Simulation summary

Within ωB97M-V//ωB97X-D3(BJ), the gas-phase ion-pair formation e⁻ + Nb(NtBu)(NEt2)3 → Nb(NtBu)(NEt2)2⁻ + NEt2⁺ (rearranged) + e⁻ (remark: not checked against measurements) is found to have a thermochemical threshold E$_{th}$(0 K) of 8.16 eV.
Within CCSD(T)//ωB97X-D3(BJ), the gas-phase ion-pair formation e⁻ + Si(SiH3)F3 → Si(SiH3)F2⁺ + F⁻ + e⁻ (remark: not checked against measurements) is found to have a thermochemical threshold E$_{th}$(0 K) of 11.00 eV.
the gas-phase ion-pair formation e⁻ + Ir(NMe2) → Ir⁻ + NMe2⁺ + e⁻ was studied in B2GP-PLYP-D3(BJ)//ωB97X-D3(BJ) (remark: not checked against measurements; a ground state's spin is unsure; the ion is taken intact, though it has a lower isomer), where its thermochemical threshold E$_{th}$(0 K) equals 10.25 eV.
the gas-phase ion-pair formation e⁻ + HfF(OH)3 → HfF(OH)2⁺ + OH⁻ + e⁻ was studied in ωB97M-V//ωB97X-D3(BJ) (remark: not checked against measurements), where its thermochemical threshold E$_{th}$(0 K) equals 10.88 eV.
Within PBE0-D3(BJ)//ωB97X-D3(BJ), the gas-phase DEA channel ZrCl(NH$_{2}$)$_{2}$ + e⁻ → ZrCl(NH$_{2}$)⁻ + NH$_{2}$ (remark: not checked against measurements) is found to have a thermochemical threshold E$_{th}$(0 K) of 3.65 eV.
the gas-phase dissociative ionization e⁻ + CH2ClCH2Cl → CH2ClCH2 + Cl⁺ + 2 e⁻ (parent molecule: 1,2-dichloroethane) was studied in r2SCAN-D4//ωB97X-D3(BJ), where its thermochemical threshold E$_{th}$(0 K) equals 16.39 eV.
Within PBE0-D3(BJ)//ωB97X-D3(BJ), the gas-phase dissociative ionization e⁻ + W(CO)4(PH3) → W(CO)3(PH3)⁺ + CO + 2 e⁻ (remark: not checked against measurements) is found to have a thermochemical threshold E$_{th}$(0 K) of 9.63 eV.
Within PBE0-D3(BJ)//ωB97X-D3(BJ), OAc⁻ formation from Pt(OAc)$_{2}$ by gas-phase DEA with loss of neutral Pt(OAc) (remark: not checked against measurements) is found to have a thermochemical threshold E$_{th}$(0 K) of 1.65 eV.